[r2SCAN+rVV10] In2Se3-tet on WTe2: adhesion energy = 14.49 meV/Å^2, interlayer separation = 3.697 Å, interfacial dipole = 0.074 eV
[r2SCAN+rVV10] Ta(100) [Im-3m]/FeNi3(100) [Pm-3m]: work of separation = 4.90 J m-2, shortest interatomic distance across the interface = 2.37 Å, contact potential difference Φ(Ta) − Φ(FeNi3) = -0.33 eV
[r2SCAN+rVV10] Cmce Ga(111) on P212121 BaGeO3(001): shortest interatomic distance across the interface = 2.01 Å, interfacial dipole = 2.13 eV
[r2SCAN+rVV10] TaSi2(0001) [P6422]/BaMg2Sb2(0001) [P-3m1]: shortest interatomic distance across the interface = 2.57 Å, interfacial dipole = 0.86 eV
[r2SCAN+rVV10 with HSE06 band edges] I41/amd ZrSiO4(110) on C2/m Ga2O3(100): valence band offset (ZrSiO4 relative to Ga2O3) = -1.31 eV, conduction band offset (ZrSiO4 relative to Ga2O3) = 1.01 eV
[r2SCAN] Ni3Sn4–ZnTe(001) interface: interface energy E_int = 0.84 J m-2
[HSE06] interstitially incorporated K at the SiO2/Si(110) boundary, abrupt interface structure, impurity sheet density 1.59×10¹⁴ cm⁻² (remark: another sort of site lies lower; a nearly equal site gives another shift; includes band bending; a lone dopant may differ; an idealized interface; this method failed its lab check): dopant-induced potential step at the SiO2/Si interface (positive when SiO2 bands rise relative to Si) = -2.63 eV
[r2SCAN with HSE06 band edges] RhGa–α-Ga2O3(0001) interface (remark: this method failed its lab check): electron barrier height = 0.51 eV, hole barrier height = 4.11 eV